Task: estimate the optB88-vdW//rev-vdW-DF2 result for NH2 on ruthenium(0001) with a Me-amd precoverage of 1.9 per nm² (1.59 nm² cell, Me-amd: N,N'-dimethylacetamidinate) (remark: the same calculation in rev-vdW-DF2 missed its lab check on clean surfaces; the clean surface's cell may differ in width).
Answer: change in adsorbate binding energy from the clean surface (positive = weakened, negative = strengthened) 0.15 eV

Q: What does rev-vdW-DF2 give for atomic Si adsorbed on Mo(110) precovered with 11.4 Si per nm² (1.75 nm² cell) (remark: this method missed its lab check on clean surfaces; the clean surface's cell may differ in width)?
A: The change in adsorbate binding energy from the clean surface (positive = weakened, negative = strengthened) is 0.34 eV.